Simulation summary

Compound	System	Method	Remark	Result
Sb_Si substitutional defect at the (113) twin boundary in C54-type TiSi2	substituting for Si 1.8 Å from the boundary plane, one solute atom per 0.72 nm², with a the shortest axis and c the longest	r2SCAN meta-GGA	not checked against measurements	segregation energy from a substitutional site in bulk TiSi2 (negative if bound) -0.41 eV
S substituting for Ti at the coincidence interface of C54 TiSi2(001) with Ti-terminated TiN(111)	one solute atom per 1.38 nm², matched at 7:19 surface cells, rotated by 4.2°, TiN strained by -3.1% and -3.6%, with a the shortest axis and c the longest	GGA-PBEsol	not checked against measurements; an idealized interface, with no sites tried inside the TiN; the host has moments that may be an artifact; the interface was relaxed in a higher electronic state	segregation energy from a substitutional site in bulk TiSi2 (negative if bound) (most stable site) -3.21 eV
Al substituting for Si at the coincidence interface of C54 TiSi2(001) with Si-terminated 3C-SiC(111)	substituting on the most open Si site, one solute atom per 0.59 nm², matched at 3:7 surface cells, rotated by 10.7°, SiC strained by 1.6% and 1%, with a the shortest axis and c the longest	r2SCAN meta-GGA	not checked against measurements; an idealized interface, with no sites tried inside the SiC	segregation energy from a substitutional site in bulk TiSi2 (negative if bound) -0.84 eV
Ti substituting for Si at the coincidence interface of C54 TiSi2(001) with bcc Ta(110)	one antisite atom per 1.18 nm², matched at 6:15 surface cells, rotated by 10.7°, Ta strained by 1.6% and 0.2%, with a the shortest axis and c the longest	RPBE	not checked against measurements; an idealized interface, with no sites tried inside the Ta	segregation energy from a substitutional site in bulk TiSi2 (negative if bound) (most stable site) -1.84 eV